DFT results

MgLa2C2 (I4/mmm, #139)
functional: WC
DOS within ~0.2 eV of EF: 0.825 states/eV per atom

Hf4Ru5In (P4/mmm, #123)
functional: r2SCAN+SOC
DOS within ~0.2 eV of EF: 0.209 states/eV per atom